compound & symmetry & system & theory & remark & result \\
\hline
gaseous NbFCl3 & - & name: trichlorofluoroniobium & ωB97M-V//ωB97X-D3(BJ) & - & Nb 4d character of the excess-electron orbital in the relaxed anion 70 %; Cl 3p character of the excess-electron orbital in the relaxed anion 19 %; fraction of the relaxed anion's excess-electron orbital outside the occupied free-atom shells 7 %; rms radius of the added electron's orbital at the anion equilibrium geometry 1.6 Å \\
InGaZnO₄ (amorphous, low density, 4.75 g/cm³) & - & O atom (bonded to 3 In; 3.95 Å from the defect) at an O vacancy (charge 0; the missing O was bonded to 2 In and 1 Ga; nearest metals Ga at 1.9 Å, In at 1.9 Å, In at 2.4 Å, Zn at 3.3 Å and Zn at 3.4 Å) & r²SCAN & such values missed their lab check; a learned potential made the glass; the structure isn't a minimum in HSE06 & ¹⁷O NMR quadrupolar coupling parameter C_Q 5.37 MHz; EFG tensor asymmetry 0.32 \\
SiCl₂CH₃ adsorbed on the Si-terminated HfSi(210) surface (b < c < a) & - & - & rev-vdW-DF2 & this method missed its lab check & formation energy relative to CH₄(g), SiH₄(g), HCl(g) and H₂(g) -3.20 eV \\
bare Cu(111) surface versus a methylated amorphous SiO₂ surface used to model SiOCH, with 2.8 Si-CH₃ and 1.4 OH per nm² & - & initial uptake of bis(ethylcyclopentadienyl)ruthenium after the inhibitor (dimethylamino)trimethylsilane (100 Pa; a full layer wherever it stays), gas-phase precursor at a pressure of 10 Pa & transition-state theory on r2SCAN+rVV10 (no better than guessing on published processes) & this method missed its lab check on sticking probabilities; first steps on ideal surfaces, not a film's selectivity; one patch of a glass that a learned potential made; the slab may have a lower form; this approach missed its lab check on selectivity; uptake on Cu(111) may be too high & log10 of the uptake rate ratio of Cu(111) to SiOCH at 250 °C 20.5; log10 of the uptake rate ratio of Cu(111) to SiOCH at 350 °C 16.7 \\
gas-phase formation of InHF₂ and BH₂F from InF₃ and BH₃ via ligand exchange & - & - & ωB97X-D3(BJ) & - & In–F interatomic distance for the bond that reacts in the first reactant 1.92 Å; In–F Mayer bond order in the first reactant (reacting bond) 0.91; In Hirshfeld charge (first reactant) 0.99 e; B–H bond length (reacting bond, second reactant) 1.20 Å; Mayer bond order in reactant 2 of the B–H bond involved in the reaction 0.98; Hirshfeld charge on B in the second reactant 0.18 e \\
the gas-phase protolysis SiCl4 + CH3CH(CH3)OH → SiCl3OCH(CH3)2 + HCl & - & - & PW6B95-D3(BJ)//ωB97X-D3(BJ) & the same calculation in ωB97M-V missed its lab check on activation energies; part of the path wasn't followed, so the barrier may be higher & activation enthalpy at 298 K relative to the separated reactants on the singlet surface 54.4 kJ/mol \\
cubic ruthenium aluminide (RuAl) & #221 & (211) cleavage, interlayer spacing 1.22 Å at the cut, mixed Ru/Al termination on both faces & r2SCAN+rVV10 on r2SCAN geometries & not checked against measurements; r2SCAN probably overstates the clean faces' magnetism & work of cleavage into two relaxed (1×1) surfaces 6.07 J/m²; unrelaxed work of separation (both surfaces combined) 6.27 J/m²; ideal cleavage strength (rigid separation, estimated at the opening where the r2SCAN stress peaks) 36.5 GPa \\
amorphous Al₂O₃ with 7.2 F/nm² & - & reaction Al(acac)* + 2 F* → Al vacancy + AlF2(acac)(g) at a top Al atom (originally bonded to 2 O and 2 F), 1.11 nm² supercell & rev-vdW-DF2//r2SCAN+rVV10 & not checked against measurements; one patch of a glass that a learned potential made; the surface is metastable, as it has a lower form & energy change on desorption of the etch product 2.32 eV \\